tetragonal BaCu2GaSn (P4/nmm, tetragonal) by r2SCAN => barium electric field gradient (Vzz) -1.07 ×10²¹ V/m², barium electric field gradient (EFG) asymmetry parameter 0.00, absolute value of the nuclear quadrupole coupling constant of barium 6.08 MHz, highest-frequency Ba NQR line 3.04 MHz, gallium electric field gradient (Vzz) -2.33 ×10²¹ V/m², gallium electric field gradient (EFG) asymmetry parameter 0.00
Mn2SnS4 (P2/m) by r2SCAN => magnetization 0.67 T, spin polarization at the Fermi level 61 %
tetragonal Y2Ir4CuGe3 (P-4m2, tetragonal) by r2SCAN => reflectance at 450 nm 51 %, reflectance at 550 nm 50 %, reflectance at 633 nm 59 %, reflectance at 650 nm 59 %
orthorhombic Sc5SbTe4 (Immm, orthorhombic) by r2SCAN+rVV10 => shear modulus G 36.0 GPa, elastic modulus (E) 92.2 GPa, Poisson ratio 0.28, density 5.66 g/cm^3, bulk modulus of elasticity 70.0 GPa, A^U 2.2
monoclinic Tb2RuGe2 (C2/m, monoclinic) by r2SCAN => plasma energy 1.98 eV, √⟨v_F²⟩ 2.35 ×10⁵ m/s, λ × ρ0 32.5 ×10⁻¹⁶ Ω m², lowest plasma frequency ωp 1.66 eV, maximum plasma energy ħω_p 2.20 eV, resistivity scaling figure of merit ρλ for the best axis 25.3 ×10⁻¹⁶ Ω m²
cubic Y2PtAu (Fm-3m, cubic) by r2SCAN => plasma energy 5.96 eV, √⟨v_F²⟩ 6.90 ×10⁵ m/s, λ × ρ0 9.85 ×10⁻¹⁶ Ω m²
cubic Na4FeI6F (F-43m, cubic) by r2SCAN+U+rVV10 => iodine electric field gradient (Vzz) 40.9 ×10²¹ V/m², iodine electric field gradient (EFG) asymmetry parameter 0.54, absolute value of the nuclear quadrupole coupling constant of iodine 680 MHz, highest-frequency I NQR line 194 MHz, fluorine electric field gradient (Vzz) 0.00 ×10²¹ V/m²
SrCaAu3 (Cmcm) by r2SCAN => Bader volume averaged over Sr sites 19.1 Å3, Bader volume averaged over Ca sites 14.5 Å3, Bader volume averaged over Au sites 31.4 Å3
BaNi2In (P63/mmc) by r2SCAN => width of the hyperbolic frequency range 0.05 eV, mean interband ε″ (800–2500 nm) 16
tetragonal NbV4W5 (P4/mmm, tetragonal) by r2SCAN => electronic DOS at the Fermi energy 0.78 per eV per atom
EuCo2Ga3 (Cmcm) by r2SCAN (remark: metallic, and in good metals electrons carry most of the heat) => B/G 1.82, speed of sound (longitudinal) 4.51 km/s, transverse wave speed cT 2.54 km/s, mean sound speed 2.83 km/s, Debye temperature θD 329 K, κL,min 0.82 W/m-K
orthorhombic MgIrCuZn (Pmmm, orthorhombic) by r2SCAN => real permittivity ε′ at 633 nm -3.9, imaginary permittivity ε″ at 633 nm 15